fluorinated α-Al2O3(0001), θ(F) = 10.2 nm⁻², reaction Al* + 3 F* + 3 SiH4(g) → Al vacancy + AlH3(g) + 3 SiH3F(g) at a top Al atom (originally bonded to 3 F and 3 O), on a reconstructed surface, cell area 1.37 nm² by ωB97M-V//r2SCAN+rVV10 (remark: r2SCAN+rVV10 missed its lab check on which materials etch; the starting site has a lower form; the surface has many rebuilt forms, and lower ones may exist) → ΔE_rxn per atom removed (overall reaction) 6.32 eV
LiF in its bulk form [Fm-3m], etch reaction LiF(s) + CH3CN(g) → LiF(CH3CN)(g) by HSE06-D3(BJ)//r2SCAN+rVV10 (remark: only r2SCAN+rVV10 has a lab check's verdict) → ΔE_rxn per atom removed (overall reaction) 2.25 eV